Simulation summary

r²SCAN + spin-orbit coupling gives electrons in RbZnBe3F9 [P-6c2] a Seebeck coefficient at 600 K (doping 1e+18 per cm³) of -520 μV/K, a Seebeck coefficient at 600 K (doping 1e+19 per cm³) of -324 μV/K and a Seebeck coefficient at 600 K (doping 1e+20 per cm³) of -145 μV/K.

r²SCAN + spin-orbit coupling gives free holes in monoclinic scandium oxide a Seebeck coefficient at 600 K (doping 1e+18 per cm³) of 731 μV/K, a Seebeck coefficient at 600 K (doping 1e+19 per cm³) of 534 μV/K, a Seebeck coefficient at 600 K (doping 1e+20 per cm³) of 341 μV/K and a Seebeck coefficient at 600 K (doping 1e+21 per cm³) of 177 μV/K.

HSE06 + spin-orbit coupling predicts that free holes in zirconium tin fluoride (ZrSnF6) [P2/c] has a Seebeck coefficient at 600 K (doping 1e+18 per cm³) of 677 μV/K, a Seebeck coefficient at 600 K (doping 1e+19 per cm³) of 479 μV/K, a Seebeck coefficient at 600 K (doping 1e+20 per cm³) of 288 μV/K and a Seebeck coefficient at 600 K (doping 1e+21 per cm³) of 132 μV/K.

HSE06 + spin-orbit coupling predicts that electrons in the conduction band of bismuth zirconium oxide (BiZrO4) [P-1] has a Seebeck coefficient at 600 K (doping 1e+18 per cm³) of -595 μV/K, a Seebeck coefficient at 600 K (doping 1e+19 per cm³) of -397 μV/K, a Seebeck coefficient at 600 K (doping 1e+20 per cm³) of -207 μV/K and a Seebeck coefficient at 600 K (doping 1e+21 per cm³) of -58 μV/K.

HSE06 + spin-orbit coupling predicts that electrons in the conduction band of potassium silver arsenide (K3Ag3As2) [R-3m] has a Seebeck coefficient at 600 K (doping 1e+18 per cm³) of -505 μV/K, a Seebeck coefficient at 600 K (doping 1e+19 per cm³) of -313 μV/K, a Seebeck coefficient at 600 K (doping 1e+20 per cm³) of -161 μV/K and a Seebeck coefficient at 600 K (doping 1e+21 per cm³) of -70 μV/K.

HSE06 + spin-orbit coupling predicts that holes in Ag2Ga2Te3Se [C2] has a Seebeck coefficient at 600 K (doping 1e+18 per cm³) of 525 μV/K, a Seebeck coefficient at 600 K (doping 1e+19 per cm³) of 333 μV/K, a Seebeck coefficient at 600 K (doping 1e+20 per cm³) of 176 μV/K and a Seebeck coefficient at 600 K (doping 1e+21 per cm³) of 68 μV/K.

HSE06 + spin-orbit coupling predicts that electrons in the conduction band of intermetallic CaZnSn [P63/mmc] has a Seebeck coefficient at 600 K (doping 1e+18 per cm³) of -55 μV/K, a Seebeck coefficient at 600 K (doping 1e+19 per cm³) of -57 μV/K, a Seebeck coefficient at 600 K (doping 1e+20 per cm³) of -67 μV/K and a Seebeck coefficient at 600 K (doping 1e+21 per cm³) of -79 μV/K.

r²SCAN + spin-orbit coupling predicts that electrons in LiScGeO4 [Pnma] has a Seebeck coefficient at 600 K (doping 1e+18 per cm³) of -530 μV/K, a Seebeck coefficient at 600 K (doping 1e+19 per cm³) of -334 μV/K, a Seebeck coefficient at 600 K (doping 1e+20 per cm³) of -155 μV/K and a Seebeck coefficient at 600 K (doping 1e+21 per cm³) of -66 μV/K.